First-principles data

crystal & space group & case & method & remark & result \\
\hline
Cd$_2$Al$_{10}$Ag$_3$Au$_9$Sr$_6$ & P1 & middle pair & BEEF-vdW & doubtful: it includes the strain energy of another functional's geometry & binding energy E$_b$ of the defect pair (negative for attraction) -0.015 eV \\
Fe7Co2 & P-3m1 & Au substituting for Fe (next to 4 Co and 4 Fe), 1 in 28 & optPBE-vdW & - & density of electronic states g(E) within roughly 0.4 eV on either side of the Fermi level 0.784 states/eV per atom; spin polarization near E$_F$ -14.00 %; net magnetic moment of the simulation cell (spin only) 81.09 Bohr magnetons; maximum local spin moment 2.605 Bohr magnetons \\
Co$_2$SrSb$_2$ & I4/mmm & (101) surface, d$_{slab}$ = 8.0 Å & HSE06 & - & magnetic moment 0.74 Bohr magnetons per atom \\
CsGeSbBr$_6$ & P312 & (11$\bar{2}$0) surface, d$_{slab}$ = 7.2 Å & PET-MAD-S 1.6 (machine-learned potential) & - & surface energy σ 0.05 J/m^2 \\
MgHf4Zn5 & P4/mmm & - & HSE06 & - & density of electronic states g(E) within roughly 0.2 eV on either side of the Fermi level 0.297 states/eV per atom \\
TiHfSi$_2$O$_8$ & Immm & (001) surface, d$_{slab}$ = 9.6 Å & HISS & - & calculated E$_g$^dir 3.278 eV \\
Sn$_2$Mn$_3$S$_2$ & R$\bar{3}$m & - & PBEsol & - & cell parameter a 5.330 Å; lattice parameter c 13.49 Å \\
AlAuMg$_2$ & Fmmm & - & LAK & doubtful: it includes the strain energy of another functional's geometry & formation energy referenced to the I4/mmm phases of Mg$_3$Al and Au$_3$Al -254.5 meV atom⁻¹ \\